DFT results

Electron transport in monoclinic SbAsO$_4$ (P2$_1$/m) was studied in HSE06 + spin-orbit coupling, where its Seebeck coefficient at 900 K (doping 1e+18 per cm³) equals -767 μV/K, its Seebeck coefficient at 900 K (doping 1e+19 per cm³) equals -569 μV/K, its Seebeck coefficient at 900 K (doping 1e+20 per cm³) equals -372 μV/K and its Seebeck coefficient at 900 K (doping 1e+21 per cm³) equals -185 μV/K. Within HSE06 + spin-orbit coupling, free holes in tetragonal platinum monosulfide (PtS) (P4$_2$/m) is found to have a Seebeck coefficient at 900 K (doping 1e+18 per cm³) of 733 μV/K, a Seebeck coefficient at 900 K (doping 1e+19 per cm³) of 608 μV/K, a Seebeck coefficient at 900 K (doping 1e+20 per cm³) of 411 μV/K and a Seebeck coefficient at 900 K (doping 1e+21 per cm³) of 212 μV/K. Free holes in triclinic In$_2$SiS$_3$ (P$\bar{1}$) was studied in HSE06 + spin-orbit coupling, where its Seebeck coefficient at 900 K (doping 1e+18 per cm³) equals 685 μV/K, its Seebeck coefficient at 900 K (doping 1e+19 per cm³) equals 487 μV/K, its Seebeck coefficient at 900 K (doping 1e+20 per cm³) equals 292 μV/K and its Seebeck coefficient at 900 K (doping 1e+21 per cm³) equals 113 μV/K. Within HSE06 + spin-orbit coupling, holes in Bi3O4F (R-3m) is found to have a Seebeck coefficient at 900 K (doping 1e+18 per cm³) of 835 μV/K, a Seebeck coefficient at 900 K (doping 1e+19 per cm³) of 637 μV/K, a Seebeck coefficient at 900 K (doping 1e+20 per cm³) of 438 μV/K and a Seebeck coefficient at 900 K (doping 1e+21 per cm³) of 241 μV/K. CB electrons in triclinic ZnBa2B6O12 (P-1, no. 2) was studied in HSE06 + spin-orbit coupling, where its Seebeck coefficient at 900 K (doping 1e+18 per cm³) equals -572 μV/K, its Seebeck coefficient at 900 K (doping 1e+19 per cm³) equals -374 μV/K, its Seebeck coefficient at 900 K (doping 1e+20 per cm³) equals -185 μV/K and its Seebeck coefficient at 900 K (doping 1e+21 per cm³) equals -40 μV/K. Electrons in La2TeO6 (P212121) was studied in r²SCAN + spin-orbit coupling, where its Seebeck coefficient at 900 K (doping 1e+18 per cm³) equals -596 μV/K, its Seebeck coefficient at 900 K (doping 1e+19 per cm³) equals -399 μV/K, its Seebeck coefficient at 900 K (doping 1e+20 per cm³) equals -209 μV/K and its Seebeck coefficient at 900 K (doping 1e+21 per cm³) equals -54 μV/K. Within r²SCAN + spin-orbit coupling, electrons in Sn2S3 (P21/m) (remark: The undoped crystal's own electrons and holes change the coefficient by 10 μV/K or more up to 10¹⁸ per cm³ at 600 K and up to 10¹⁹ at 900 K, and the second set's often at heavier doping and lower temperature too. Those values hang on the gap, and on giving electrons and holes the same relaxation time. r2SCAN usually makes a gap too narrow. HSE06 gives these bands a gap of 0.95 eV) is found to have a Seebeck coefficient at 900 K (doping 1e+18 per cm³) of -131 μV/K, a Seebeck coefficient at 900 K (doping 1e+19 per cm³) of -366 μV/K, a Seebeck coefficient at 900 K (doping 1e+20 per cm³) of -287 μV/K and a Seebeck coefficient at 900 K (doping 1e+21 per cm³) of -126 μV/K. Electron transport in rhombohedral ZnGeAsP (R3m) was studied in r²SCAN + spin-orbit coupling (remark: The undoped crystal's own electrons and holes change the coefficient by 10 μV/K or more up to 10¹⁹ per cm³ at 300 K, up to 10²⁰ at 600 K and up to 10²⁰ at 900 K, and the second set's often at heavier doping and lower temperature too. Those values hang on the overlap, and on giving electrons and holes the same relaxation time. r2SCAN can close a real gap. HSE06 gives these bands a gap of 0.04 eV), where its Seebeck coefficient at 900 K (doping 1e+18 per cm³) equals -73 μV/K, its Seebeck coefficient at 900 K (doping 1e+19 per cm³) equals -78 μV/K, its Seebeck coefficient at 900 K (doping 1e+20 per cm³) equals -114 μV/K and its Seebeck coefficient at 900 K (doping 1e+21 per cm³) equals -75 μV/K. Electron transport in rhombohedral KCd(NO$_2$)$_3$ (R3) was studied in HSE06 + spin-orbit coupling (remark: The electrons are so heavy that they may hop rather than move in bands, which the calculation assumes), where its Seebeck coefficient at 900 K (doping 1e+18 per cm³) equals -874 μV/K, its Seebeck coefficient at 900 K (doping 1e+19 per cm³) equals -676 μV/K, its Seebeck coefficient at 900 K (doping 1e+20 per cm³) equals -477 μV/K and its Seebeck coefficient at 900 K (doping 1e+21 per cm³) equals -277 μV/K. Within HSE06 + spin-orbit coupling, electron transport in rhombohedral tricalcium tungstate (Ca$_3$WO$_6$) (R$\bar{3}$) is found to have a Seebeck coefficient at 900 K (doping 1e+18 per cm³) of -770 μV/K, a Seebeck coefficient at 900 K (doping 1e+19 per cm³) of -571 μV/K, a Seebeck coefficient at 900 K (doping 1e+20 per cm³) of -373 μV/K and a Seebeck coefficient at 900 K (doping 1e+21 per cm³) of -174 μV/K. Electron transport in tetragonal AgInGeTe$_4$ (I$\bar{4}$) was studied in HSE06 + spin-orbit coupling, where its Seebeck coefficient at 900 K (doping 1e+18 per cm³) equals -642 μV/K, its Seebeck coefficient at 900 K (doping 1e+19 per cm³) equals -459 μV/K, its Seebeck coefficient at 900 K (doping 1e+20 per cm³) equals -271 μV/K and its Seebeck coefficient at 900 K (doping 1e+21 per cm³) equals -115 μV/K. Holes in SrSnSiO5 (C2/c) was studied in r²SCAN + spin-orbit coupling, where its Seebeck coefficient at 900 K (doping 1e+18 per cm³) equals 781 μV/K, its Seebeck coefficient at 900 K (doping 1e+19 per cm³) equals 582 μV/K, its Seebeck coefficient at 900 K (doping 1e+20 per cm³) equals 384 μV/K and its Seebeck coefficient at 900 K (doping 1e+21 per cm³) equals 185 μV/K.